yttrium tungsten oxide (Y₆WO₁₂) (R-3), neutral O monovacancy, 18f (0.04, 0.18, 0.89), under oxygen-rich growth conditions by r2SCAN → unrelaxed E_form 6.70 eV, change in net magnetisation 0.0 μB
wurtzite-stannite copper zinc germanium sulfide, antisite Zn on the Ge sublattice by r2SCAN with HSE06 band edges → (0/1−) thermodynamic transition level above the valence band edge 0.12 eV, (0/1−) thermodynamic transition level below the conduction band edge 1.66 eV, (1−/2−) thermodynamic transition level above the valence band edge 0.47 eV, (1−/2−) thermodynamic transition level below the conduction band edge 1.30 eV